First-principles data

Compound & Symmetry & Method & V/N [Å³/atom] \\
\hline
Rb3K2AgBiSb & R3m, no. 160 & r2SCAN+SOC & 40 \\